Relaxed structures from a DFT study of SiH2Cl adsorbed on Si-terminated IrSi(011) (axes b < a < c) precovered with 4.4 PF3 per nm²

They can include metastable forms and reference structures, such as a clean host or a free molecule. Learned potentials proposed many of the starting structures, and made any amorphous part.

A slab (ClF21H2Ir48P7Si49), relaxed in rev-vdW-DF2 with the first 48 atoms held:
128
Lattice="13.176 0 0 -5.5698 11.9409 0 0 0 25" pbc="T T F"
Si 6.923 2.416 6
Si -0.296 2.818 6
Si 2.237 5.401 6
Si 8.194 5.803 6
Si -2.449 8.386 6
Si 3.507 8.788 6
Si 6.04 11.371 6
Si -1.179 11.774 6
Ir 0.398 0.6 6.788
Ir 4.62 2.107 6.788
Ir 8.888 3.585 6.788
Ir -0.066 5.092 6.788
Ir 4.201 6.571 6.788
Ir 8.423 8.078 6.788
Ir -0.485 9.556 6.788
Ir 3.737 11.063 6.788
Ir 6.696 0.194 7.05
Ir 10.963 1.672 7.05
Ir 2.009 3.179 7.05
Ir 6.277 4.657 7.05
Ir -2.677 6.164 7.05
Ir 1.59 7.643 7.05
Ir 5.812 9.15 7.05
Ir -3.096 10.628 7.05
Si 2.703 0.961 7.837
Si 8.66 1.364 7.837
Si 11.193 3.947 7.837
Si 3.973 4.349 7.837
Si 6.506 6.932 7.837
Si -0.713 7.334 7.837
Si 1.82 9.917 7.837
Si 7.777 10.319 7.837
Si 12.434 0.724 8.916
Si 5.215 1.126 8.916
Si 7.747 3.709 8.916
Si 0.528 4.111 8.916
Si 3.061 6.694 8.916
Si 9.018 7.096 8.916
Si -1.625 9.68 8.916
Si 4.331 10.082 8.916
Ir 10.131 0.415 9.704
Ir 1.222 1.894 9.704
Ir 5.444 3.401 9.704
Ir 9.712 4.879 9.704
Ir 0.758 6.386 9.704
Ir 5.025 7.864 9.704
Ir -3.929 9.371 9.704
Ir 0.339 10.849 9.704
Ir 7.53 1.526 9.896
Ir 11.784 2.973 9.905
Ir 2.844 4.478 9.897
Ir 7.104 5.965 9.894
Ir -1.837 7.462 9.9
Ir 6.653 10.447 9.899
Ir -2.267 11.934 9.893
Ir 2.439 8.986 9.959
Si 2.615 11.275 10.617
Si 4.778 5.635 10.748
Si 3.558 2.233 10.757
Si 9.47 2.675 10.78
Si -1.139 5.218 10.766
Si 7.378 8.195 10.757
Si 0.067 8.651 10.79
Si -4.6 11.632 10.757
Si 0.037 2.129 11.849
Si 8.541 5.09 11.84
Si 3.844 7.936 11.827
Si -3.216 8.394 11.843
Si 5.321 11.386 11.814
Si 6.141 2.4 11.861
Si 1.456 5.399 11.858
Si -0.825 11.012 11.88
Ir 6.834 0.184 12.46
Ir 10.941 1.799 12.541
Ir 2.179 3.218 12.485
Ir 6.252 4.797 12.46
Ir -2.52 6.2 12.505
Ir 1.524 7.746 12.485
Ir 5.977 9.153 12.463
Ir -3.132 10.791 12.471
Ir 3.281 10.093 12.702
Si 9.071 0.52 13.223
Ir 4.183 1.25 13.18
Ir 8.323 2.803 13.159
Ir -0.508 4.241 13.187
Ir 3.637 5.798 13.221
Ir 7.987 7.218 13.194
Ir -1.053 8.822 13.189
Ir 7.428 11.773 13.243
Si 1.829 1.032 13.318
Si 10.321 4.009 13.341
Si -0.285 6.574 13.348
Si 5.659 6.973 13.342
Si 8.205 9.551 13.322
Si 4.416 3.58 13.351
Si 1.024 9.963 13.555
Si 3.765 9.793 14.948
P 4.206 0.811 15.342
P 7.834 2.603 15.31
P -0.36 3.758 15.335
P 8.063 6.633 15.323
P -1.692 8.689 15.304
P 3.132 5.822 15.364
P 6.998 11.66 15.402
H 4.216 8.505 15.54
F -3.183 8.946 15.777
Cl 1.706 9.891 15.818
H 4.29 10.91 15.766
F 0.599 2.651 15.925
F 6.414 2.913 15.932
F 7.064 5.536 15.87
F 8.06 1.195 16.008
F 9.367 6.084 16.014
F 2.054 6.793 15.983
F -2.4 11.731 15.954
F 5.475 0.312 16.125
F 11.497 0.629 16.12
F 11.507 3.331 16.114
F 2.676 4.502 16.096
F -1.461 7.326 16.079
F 6.6 10.275 16.067
F 3.842 2.02 16.288
F 8.698 3.427 16.335
F 0.036 4.929 16.311
F 0.586 0.02 16.383
F 4.311 6.175 16.357
F 7.698 7.736 16.387
F -1.01 9.596 16.397

A slab (ClF21H2Ir48P7Si49), relaxed in rev-vdW-DF2 with the first 48 atoms held:
128
Lattice="13.176 0 0 -5.5698 11.9409 0 0 0 25" pbc="T T F"
Si 6.923 2.416 6
Si -0.296 2.818 6
Si 2.237 5.401 6
Si 8.194 5.803 6
Si -2.449 8.386 6
Si 3.507 8.788 6
Si 6.04 11.371 6
Si -1.179 11.774 6
Ir 0.398 0.6 6.788
Ir 4.62 2.107 6.788
Ir 8.888 3.585 6.788
Ir -0.066 5.092 6.788
Ir 4.201 6.571 6.788
Ir 8.423 8.078 6.788
Ir -0.485 9.556 6.788
Ir 3.737 11.063 6.788
Ir 6.696 0.194 7.05
Ir 10.963 1.672 7.05
Ir 2.009 3.179 7.05
Ir 6.277 4.657 7.05
Ir -2.677 6.164 7.05
Ir 1.59 7.643 7.05
Ir 5.812 9.15 7.05
Ir -3.096 10.628 7.05
Si 2.703 0.961 7.837
Si 8.66 1.364 7.837
Si 11.193 3.947 7.837
Si 3.973 4.349 7.837
Si 6.506 6.932 7.837
Si -0.713 7.334 7.837
Si 1.82 9.917 7.837
Si 7.777 10.319 7.837
Si 12.434 0.724 8.916
Si 5.215 1.126 8.916
Si 7.747 3.709 8.916
Si 0.528 4.111 8.916
Si 3.061 6.694 8.916
Si 9.018 7.096 8.916
Si -1.625 9.68 8.916
Si 4.331 10.082 8.916
Ir 10.131 0.415 9.704
Ir 1.222 1.894 9.704
Ir 5.444 3.401 9.704
Ir 9.712 4.879 9.704
Ir 0.758 6.386 9.704
Ir 5.025 7.864 9.704
Ir -3.929 9.371 9.704
Ir 0.339 10.849 9.704
Ir 7.528 1.495 9.895
Ir -1.388 2.978 9.898
Ir 7.128 5.976 9.895
Ir -1.844 7.465 9.892
Ir 2.416 8.955 9.898
Ir 6.644 10.441 9.906
Ir -2.276 11.939 9.901
Ir 2.865 4.517 9.954
Si 4.858 5.648 10.639
Si -1.15 5.22 10.748
Si 0.063 8.656 10.744
Si 3.556 2.231 10.788
Si 9.451 2.672 10.757
Si 7.349 8.218 10.772
Si 2.672 11.198 10.751
Si -4.606 11.624 10.767
Si 1.341 5.355 11.84
Si 3.837 8.097 11.827
Si -3.234 8.396 11.838
Si -0.855 11.089 11.842
Si 5.275 11.362 11.845
Si 0.041 2.106 11.852
Si 6.098 2.407 11.868
Si 8.517 5.082 11.855
Ir 6.223 4.771 12.448
Ir 1.512 7.783 12.439
Ir 6.859 0.228 12.48
Ir 10.931 1.819 12.476
Ir 2.135 3.175 12.507
Ir -2.528 6.195 12.462
Ir 5.947 9.166 12.539
Ir -3.138 10.785 12.5
Ir 3.544 5.755 12.747
Ir 4.179 1.27 13.178
Ir 8.309 2.812 13.185
Ir -0.521 4.238 13.221
Ir 7.967 7.222 13.16
Ir -1.079 8.798 13.188
Ir 3.273 10.182 13.188
Ir 7.412 11.77 13.199
Si 9.099 0.576 13.319
Si 10.318 4.005 13.332
Si 5.593 6.938 13.3
Si 8.207 9.547 13.34
Si 0.931 9.981 13.293
Si 1.818 1.031 13.356
Si -0.308 6.574 13.354
Si 4.395 3.619 13.521
Si 3.337 5.407 15.025
H 4.168 3.937 15.143
P 4.263 0.767 15.331
P -0.298 3.678 15.338
P 8.217 6.628 15.267
P -1.516 8.708 15.347
P 3.272 9.563 15.307
P 6.856 11.625 15.333
P 7.906 2.623 15.352
H 2.107 5.105 15.794
F 2.424 8.298 15.76
F 10.991 0.039 15.898
F 0.974 2.927 15.901
F 7.361 5.446 15.857
F 9.608 6.165 15.853
F -2.328 11.664 15.946
F 5.571 0.243 16.031
F 8.126 1.21 16.033
F 11.78 2.777 16.035
F -2.925 9.01 15.995
F 6.533 2.961 16.058
F -1.218 7.362 16.126
F 4.592 9.242 16.093
F 7.03 10.233 16.061
F 8.874 3.403 16.324
F -0.631 9.614 16.288
F 0.101 0.504 16.373
F 3.934 1.921 16.362
F -0.316 4.842 16.402
Cl 4.593 6.268 16.444
F 7.863 7.684 16.377
F 2.655 10.562 16.354

A slab (ClF21H2Ir48P7Si49), relaxed in rev-vdW-DF2 with the first 48 atoms held:
128
Lattice="13.176 0 0 -5.5698 11.9409 0 0 0 25" pbc="T T F"
Si 6.923 2.416 6
Si -0.296 2.818 6
Si 2.237 5.401 6
Si 8.194 5.803 6
Si -2.449 8.386 6
Si 3.507 8.788 6
Si 6.04 11.371 6
Si -1.179 11.774 6
Ir 0.398 0.6 6.788
Ir 4.62 2.107 6.788
Ir 8.888 3.585 6.788
Ir -0.066 5.092 6.788
Ir 4.201 6.571 6.788
Ir 8.423 8.078 6.788
Ir -0.485 9.556 6.788
Ir 3.737 11.063 6.788
Ir 6.696 0.194 7.05
Ir 10.963 1.672 7.05
Ir 2.009 3.179 7.05
Ir 6.277 4.657 7.05
Ir -2.677 6.164 7.05
Ir 1.59 7.643 7.05
Ir 5.812 9.15 7.05
Ir -3.096 10.628 7.05
Si 2.703 0.961 7.837
Si 8.66 1.364 7.837
Si 11.193 3.947 7.837
Si 3.973 4.349 7.837
Si 6.506 6.932 7.837
Si -0.713 7.334 7.837
Si 1.82 9.917 7.837
Si 7.777 10.319 7.837
Si 12.434 0.724 8.916
Si 5.215 1.126 8.916
Si 7.747 3.709 8.916
Si 0.528 4.111 8.916
Si 3.061 6.694 8.916
Si 9.018 7.096 8.916
Si -1.625 9.68 8.916
Si 4.331 10.082 8.916
Ir 10.131 0.415 9.704
Ir 1.222 1.894 9.704
Ir 5.444 3.401 9.704
Ir 9.712 4.879 9.704
Ir 0.758 6.386 9.704
Ir 5.025 7.864 9.704
Ir -3.929 9.371 9.704
Ir 0.339 10.849 9.704
Ir 7.529 1.526 9.894
Ir 11.782 2.97 9.904
Ir 2.845 4.478 9.898
Ir 7.103 5.963 9.895
Ir -1.838 7.461 9.897
Ir 6.653 10.449 9.9
Ir -2.267 11.933 9.892
Ir 2.438 8.984 9.956
Si 2.615 11.275 10.611
Si 3.559 2.232 10.756
Si 9.47 2.674 10.78
Si -1.138 5.215 10.764
Si 4.78 5.632 10.752
Si 7.381 8.192 10.759
Si 0.063 8.651 10.785
Si -4.602 11.634 10.756
Si 0.028 2.128 11.849
Si 8.535 5.092 11.84
Si 3.838 7.928 11.824
Si -3.214 8.391 11.844
Si 5.315 11.386 11.814
Si 6.141 2.4 11.861
Si 1.451 5.393 11.858
Si -0.83 11.006 11.879
Ir 6.83 0.177 12.445
Ir 10.936 1.797 12.545
Ir 2.167 3.211 12.481
Ir 6.253 4.8 12.474
Ir -2.523 6.194 12.491
Ir 1.518 7.744 12.469
Ir 5.969 9.148 12.452
Ir -3.136 10.794 12.465
Ir 3.276 10.087 12.692
Si 9.063 0.515 13.232
Ir 4.178 1.252 13.17
Ir 8.316 2.792 13.165
Ir -0.515 4.236 13.2
Ir 3.629 5.795 13.224
Ir 7.989 7.223 13.207
Ir -1.057 8.81 13.198
Si 1.817 1.026 13.32
Si 4.408 3.58 13.343
Si 10.312 4.008 13.343
Si 5.654 6.972 13.344
Si 8.2 9.55 13.311
Ir 7.417 11.762 13.256
Si -0.288 6.57 13.358
Si 1.018 9.96 13.551
Si 3.749 9.783 14.938
P 4.199 0.841 15.338
P 7.779 2.616 15.302
P -0.385 3.712 15.339
P 3.033 5.796 15.345
P 8.034 6.666 15.347
P -1.764 8.688 15.287
P 6.943 11.587 15.403
H 4.195 8.493 15.529
F -2.292 7.295 15.828
F -2.942 9.604 15.813
Cl 1.703 9.892 15.804
H 4.252 10.905 15.76
F 7.224 1.243 15.868
F 0.588 2.613 15.921
F 8.937 5.511 15.94
F 1.859 6.698 15.893
F 6.74 3.574 15.993
F 2.614 4.435 16.035
F 6.678 6.214 16.029
F 6.521 10.168 15.994
F -0.589 11.612 16.047
F 11.42 0.535 16.114
F 2.816 0.586 16.058
F 11.486 3.23 16.087
F 4.645 2.018 16.288
F -0.048 4.875 16.349
F 8.934 2.771 16.359
F 4.1 6.21 16.427
F 8.358 7.785 16.406
F -0.794 8.94 16.502
F -5.093 11.836 16.452

A slab (ClF21H2Ir48P7Si49), relaxed in rev-vdW-DF2 with the first 48 atoms held:
128
Lattice="13.176 0 0 -5.5698 11.9409 0 0 0 25" pbc="T T F"
Si 6.923 2.416 6
Si -0.296 2.818 6
Si 2.237 5.401 6
Si 8.194 5.803 6
Si -2.449 8.386 6
Si 3.507 8.788 6
Si 6.04 11.371 6
Si -1.179 11.774 6
Ir 0.398 0.6 6.788
Ir 4.62 2.107 6.788
Ir 8.888 3.585 6.788
Ir -0.066 5.092 6.788
Ir 4.201 6.571 6.788
Ir 8.423 8.078 6.788
Ir -0.485 9.556 6.788
Ir 3.737 11.063 6.788
Ir 6.696 0.194 7.05
Ir 10.963 1.672 7.05
Ir 2.009 3.179 7.05
Ir 6.277 4.657 7.05
Ir -2.677 6.164 7.05
Ir 1.59 7.643 7.05
Ir 5.812 9.15 7.05
Ir -3.096 10.628 7.05
Si 2.703 0.961 7.837
Si 8.66 1.364 7.837
Si 11.193 3.947 7.837
Si 3.973 4.349 7.837
Si 6.506 6.932 7.837
Si -0.713 7.334 7.837
Si 1.82 9.917 7.837
Si 7.777 10.319 7.837
Si 12.434 0.724 8.916
Si 5.215 1.126 8.916
Si 7.747 3.709 8.916
Si 0.528 4.111 8.916
Si 3.061 6.694 8.916
Si 9.018 7.096 8.916
Si -1.625 9.68 8.916
Si 4.331 10.082 8.916
Ir 10.131 0.415 9.704
Ir 1.222 1.894 9.704
Ir 5.444 3.401 9.704
Ir 9.712 4.879 9.704
Ir 0.758 6.386 9.704
Ir 5.025 7.864 9.704
Ir -3.929 9.371 9.704
Ir 0.339 10.849 9.704
Ir 3.3 0.002 9.893
Ir 7.538 1.496 9.89
Ir -1.388 2.988 9.903
Ir 2.847 4.477 9.895
Ir 7.083 5.948 9.937
Ir -1.836 7.465 9.912
Ir 2.422 8.957 9.896
Ir 6.65 10.452 9.894
Si 3.553 2.243 10.759
Si 9.464 2.685 10.752
Si -1.141 5.234 10.791
Si 4.764 5.666 10.798
Si 7.365 8.206 10.792
Si 0.094 8.647 10.764
Si 2.683 11.194 10.761
Si -4.602 11.641 10.756
Si 0.061 2.169 11.85
Si 6.151 2.462 11.818
Si 8.56 5.28 11.817
Si 1.503 5.45 11.837
Si 3.896 8.124 11.845
Si -0.818 11.096 11.844
Si 5.286 11.418 11.835
Si -3.19 8.441 11.867
Ir 6.874 0.253 12.466
Ir 10.963 1.851 12.524
Ir 2.192 3.267 12.496
Ir 1.614 7.831 12.484
Ir 6.007 9.238 12.492
Ir -3.101 10.839 12.477
Ir -2.518 6.259 12.577
Ir 6.372 4.816 12.719
Ir 8.346 2.793 13.067
Ir 4.192 1.294 13.181
Ir -0.496 4.29 13.194
Ir 3.71 5.851 13.185
Ir -1.023 8.824 13.199
Ir 3.318 10.236 13.212
Ir 7.446 11.832 13.195
Si 1.847 1.082 13.339
Si 10.317 4.048 13.32
Si -0.226 6.605 13.323
Si 0.976 10.021 13.322
Si 9.132 0.602 13.359
Si 4.409 3.607 13.352
Si 5.688 7.093 13.406
Ir 8.03 7.336 13.381
Si 8.248 9.631 13.351
H 7.811 2.374 14.633
Si 7.275 4.091 14.772
P 4.293 0.752 15.321
P 3.069 5.774 15.315
P 6.895 11.771 15.325
P -0.44 3.799 15.353
P -1.454 8.671 15.358
P 3.399 9.781 15.37
H 8.357 4.724 15.554
P 8.061 7.208 15.599
F -2.129 11.472 15.842
F 2.591 4.4 15.931
F 1.901 6.678 15.865
F 6.248 10.474 15.937
F 11.468 0.856 15.984
F 0.413 2.619 15.966
F 4.359 8.713 16.023
F -2.831 9.056 16.009
F 5.642 0.412 16.062
F 11.355 3.48 16.069
F -1.296 7.257 16.055
F 2.08 9.32 16.108
Cl 5.965 3.542 16.301
F 3.694 10.997 16.333
F 3.693 1.779 16.356
F -0.001 4.91 16.373
F 4.126 6.116 16.425
F 6.842 6.526 16.36
F 7.92 8.583 16.361
F -0.522 9.453 16.355
F -5.1 11.898 16.363
F 9.229 6.619 16.483

A slab (ClF21H2Ir48P7Si49), relaxed in rev-vdW-DF2 with the first 48 atoms held:
128
Lattice="13.176 0 0 -5.5698 11.9409 0 0 0 25" pbc="T T F"
Si 6.923 2.416 6
Si -0.296 2.818 6
Si 2.237 5.401 6
Si 8.194 5.803 6
Si -2.449 8.386 6
Si 3.507 8.788 6
Si 6.04 11.371 6
Si -1.179 11.774 6
Ir 0.398 0.6 6.788
Ir 4.62 2.107 6.788
Ir 8.888 3.585 6.788
Ir -0.066 5.092 6.788
Ir 4.201 6.571 6.788
Ir 8.423 8.078 6.788
Ir -0.485 9.556 6.788
Ir 3.737 11.063 6.788
Ir 6.696 0.194 7.05
Ir 10.963 1.672 7.05
Ir 2.009 3.179 7.05
Ir 6.277 4.657 7.05
Ir -2.677 6.164 7.05
Ir 1.59 7.643 7.05
Ir 5.812 9.15 7.05
Ir -3.096 10.628 7.05
Si 2.703 0.961 7.837
Si 8.66 1.364 7.837
Si 11.193 3.947 7.837
Si 3.973 4.349 7.837
Si 6.506 6.932 7.837
Si -0.713 7.334 7.837
Si 1.82 9.917 7.837
Si 7.777 10.319 7.837
Si 12.434 0.724 8.916
Si 5.215 1.126 8.916
Si 7.747 3.709 8.916
Si 0.528 4.111 8.916
Si 3.061 6.694 8.916
Si 9.018 7.096 8.916
Si -1.625 9.68 8.916
Si 4.331 10.082 8.916
Ir 10.131 0.415 9.704
Ir 1.222 1.894 9.704
Ir 5.444 3.401 9.704
Ir 9.712 4.879 9.704
Ir 0.758 6.386 9.704
Ir 5.025 7.864 9.704
Ir -3.929 9.371 9.704
Ir 0.339 10.849 9.704
Ir 7.528 1.497 9.895
Ir -1.389 2.978 9.898
Ir 7.125 5.975 9.899
Ir -1.843 7.466 9.892
Ir 2.414 8.954 9.897
Ir 6.645 10.444 9.904
Ir -2.276 11.938 9.902
Ir 2.867 4.518 9.951
Si 4.857 5.645 10.648
Si 2.672 11.199 10.748
Si 3.558 2.232 10.784
Si 9.452 2.672 10.754
Si -1.148 5.221 10.75
Si 7.352 8.22 10.766
Si 0.065 8.655 10.75
Si -4.605 11.625 10.77
Si 1.349 5.365 11.843
Si 3.835 8.105 11.823
Si -3.226 8.403 11.839
Si -0.853 11.082 11.842
Si 5.27 11.374 11.845
Si 0.035 2.109 11.85
Si 6.09 2.414 11.869
Si 8.513 5.084 11.853
Ir 6.858 0.23 12.473
Ir 10.924 1.828 12.481
Ir 2.131 3.178 12.496
Ir 6.219 4.774 12.471
Ir -2.529 6.2 12.461
Ir 1.516 7.79 12.451
Ir 5.95 9.175 12.525
Ir -3.134 10.788 12.512
Ir 3.552 5.772 12.773
Ir 7.966 7.226 13.149
Ir 4.179 1.272 13.163
Ir 8.297 2.815 13.184
Ir -0.53 4.237 13.216
Ir -1.073 8.798 13.201
Ir 3.279 10.193 13.179
Ir 7.411 11.775 13.197
Si 9.094 0.588 13.332
Si 10.308 4.014 13.334
Si 5.588 6.952 13.29
Si 8.207 9.55 13.326
Si 0.936 9.986 13.304
Si 1.814 1.038 13.351
Si -0.307 6.573 13.357
Si 4.375 3.624 13.54
Si 3.182 5.363 15.024
H 4.07 3.9 15.149
P 4.268 0.736 15.31
P 7.802 2.679 15.329
P -0.348 3.665 15.338
P 8.215 6.701 15.276
P 3.352 9.569 15.292
P 6.858 11.601 15.332
P -1.481 8.676 15.368
H 1.847 5.027 15.553
F 9.184 5.562 15.799
F 2.408 8.406 15.797
F 7.302 1.312 15.945
F 0.909 2.921 15.943
F -0.391 11.526 15.893
F 5.408 11.906 15.89
F 2.922 0.33 16.046
F 11.726 2.743 15.996
F 6.754 3.624 16.026
F -1.906 7.299 16.019
F 4.675 9.078 15.987
F 7.064 10.2 16.044
F 6.959 6.283 16.126
F -2.506 9.606 16.115
F 8.687 7.852 16.24
F 8.988 2.9 16.342
F -0.243 8.921 16.315
F 0.061 0.489 16.393
F 4.669 1.854 16.35
F -0.429 4.831 16.401
F 2.929 10.64 16.367
Cl 4.13 6.091 16.712

A slab (F21Ir48P7Si48), relaxed in rev-vdW-DF2 with the first 48 atoms held:
124
Lattice="13.176 0 0 -5.5698 11.9409 0 0 0 25" pbc="T T F"
Si 6.923 2.416 6
Si -0.296 2.818 6
Si 2.237 5.401 6
Si 8.194 5.803 6
Si -2.449 8.386 6
Si 3.507 8.788 6
Si 6.04 11.371 6
Si -1.179 11.774 6
Ir 0.398 0.6 6.788
Ir 4.62 2.107 6.788
Ir 8.888 3.585 6.788
Ir -0.066 5.092 6.788
Ir 4.201 6.571 6.788
Ir 8.423 8.078 6.788
Ir -0.485 9.556 6.788
Ir 3.737 11.063 6.788
Ir 6.696 0.194 7.05
Ir 10.963 1.672 7.05
Ir 2.009 3.179 7.05
Ir 6.277 4.657 7.05
Ir -2.677 6.164 7.05
Ir 1.59 7.643 7.05
Ir 5.812 9.15 7.05
Ir -3.096 10.628 7.05
Si 2.703 0.961 7.837
Si 8.66 1.364 7.837
Si 11.193 3.947 7.837
Si 3.973 4.349 7.837
Si 6.506 6.932 7.837
Si -0.713 7.334 7.837
Si 1.82 9.917 7.837
Si 7.777 10.319 7.837
Si 12.434 0.724 8.916
Si 5.215 1.126 8.916
Si 7.747 3.709 8.916
Si 0.528 4.111 8.916
Si 3.061 6.694 8.916
Si 9.018 7.096 8.916
Si -1.625 9.68 8.916
Si 4.331 10.082 8.916
Ir 10.131 0.415 9.704
Ir 1.222 1.894 9.704
Ir 5.444 3.401 9.704
Ir 9.712 4.879 9.704
Ir 0.758 6.386 9.704
Ir 5.025 7.864 9.704
Ir -3.929 9.371 9.704
Ir 0.339 10.849 9.704
Ir 3.308 0.004 9.904
Ir 7.533 1.509 9.913
Ir -1.389 2.983 9.905
Ir 2.849 4.479 9.905
Ir 7.108 5.965 9.904
Ir -1.84 7.466 9.901
Ir 2.418 8.958 9.894
Ir 6.658 10.46 9.905
Si 2.625 11.236 10.707
Si 3.558 2.248 10.792
Si 9.469 2.679 10.789
Si -1.142 5.228 10.767
Si 4.792 5.637 10.762
Si 7.376 8.205 10.758
Si 0.073 8.666 10.766
Si -4.586 11.634 10.761
Si 0.063 2.167 11.841
Si 1.508 5.437 11.844
Si 3.894 8.073 11.828
Si 5.311 11.439 11.822
Si 6.135 2.478 11.885
Si 8.564 5.112 11.867
Si -3.196 8.43 11.853
Si -0.8 11.104 11.873
Ir 10.968 1.869 12.541
Ir 2.189 3.263 12.541
Ir 6.264 4.857 12.536
Ir -2.49 6.225 12.524
Ir 1.577 7.827 12.466
Ir 6.014 9.21 12.476
Ir -3.105 10.833 12.507
Ir 6.84 0.287 12.58
Ir 3.323 10.259 12.741
Ir 4.191 1.322 13.21
Ir 8.337 2.861 13.178
Ir -0.463 4.28 13.214
Ir 3.661 5.905 13.226
Ir 8.028 7.268 13.198
Ir -1.035 8.842 13.158
Ir 7.421 11.789 13.19
Si 9.129 0.588 13.32
Si 1.832 1.059 13.34
Si -0.251 6.608 13.319
Si 5.691 7.05 13.332
Si 4.398 3.667 13.439
Si 10.366 4.044 13.399
Si 8.244 9.595 13.351
Si 1.029 10.01 13.377
P 3.109 6.638 15.238
P 7.881 2.735 15.34
P 0.05 3.707 15.276
P -1.49 8.735 15.324
P 6.616 11.667 15.253
P 4.246 0.877 15.374
P 8.105 6.816 15.359
F 3.778 8.019 15.629
F 0.514 2.256 15.726
F 5.644 10.493 15.659
F 1.673 6.99 15.804
F 11.345 0.895 15.906
F 6.474 3.081 15.97
F 1.213 4.46 16.022
F 7.075 5.8 16.003
F -2.898 9.08 15.951
F -2.343 11.792 16.015
F 5.54 0.389 16.125
F 8.117 1.364 16.098
F 9.397 6.308 16.097
F -1.258 7.368 16.095
F 3.891 2.093 16.321
F 8.771 3.612 16.303
F 7.768 8.03 16.313
F -0.603 9.619 16.284
F -1.061 3.903 16.381
F 7.666 11.486 16.413
F 3.629 5.812 16.478
